{"formula": "monoclinic HfO2(001) after fluorination, with 7.6 F atoms/nm² in bridge sites", "case": "F atom (bonded to C; F-C 1.31 Å; one of 2 alike) of intact adsorbed hexafluoroacetylacetone (enol), adsorbed at an areal density of 0.95/nm²", "xc": "r²SCAN ΔSCF on r²SCAN+rVV10 geometries", "remark": "its lab check passed, but had no case like this; one of several forms of this termination; the surface is metastable, as it has a lower form; at best metastable, as a reacted form is lower", "F 1s binding energy (referenced to the vacuum level of the adsorbate-free surface, calibrated to one measured line) [eV]": 694.31}
{"formula": "fluorinated α-Al2O3(1-102) bearing 8.2 terminal F and 8.2 bridging F per nm²", "case": "surface F atom (bonded to Al, and to Hf of the adsorbate; 0.1 Å below the adsorbate-free surface's top heavy atom; F-Al 1.73 Å, F-adsorbate Hf 2.19 Å) beside reacted HfCl4 (split into Cl3Hf (on F) and Cl (on Al)), adsorbed at an areal density of 0.82/nm²", "xc": "HSE06 ΔSCF on r²SCAN+rVV10 geometries", "remark": "its lab check passed, but had no case like this; the surface is metastable, as it has a lower form; other products may be lower", "F 1s binding energy (referenced to the vacuum level of the adsorbate-free surface, calibrated to one measured line) [eV]": 695.27}
{"formula": "hydroxylated hexagonal La2O3(0001), with 10.0 OH per nm²", "case": "F atom (bonded to La of the surface; accepting 3 H bonds from O) of reacted F2 (split into 2 × F (on La)), coverage 0.83 per nm²", "xc": "PBEsol ΔSCF on r²SCAN+rVV10 geometries", "remark": "its lab check passed, but had no case like this; one of several forms of this termination; the surface is metastable, as it has a lower form; other products may be lower; a little less sure, as it converged slowly", "F 1s binding energy (referenced to the vacuum level of the adsorbate-free surface, calibrated to one measured line) [eV]": 686.74}
{"formula": "beta-Si3N4 (0001) (clean surface)", "case": "F atom (bonded to C; one of 2 alike) of intact adsorbed CHF3, adsorbed at an areal density of 0.67/nm²", "xc": "HSE06 ΔSCF on r²SCAN+rVV10 geometries", "remark": "its lab check passed, but had no case like this; the surface is metastable, as it has a lower form; at best metastable, as a reacted form is lower; less sure, as electrons probably drifted into a level that the hole pulls down", "F 1s binding energy (referenced to the vacuum level of the adsorbate-free surface, calibrated to one measured line) [eV]": 695.15}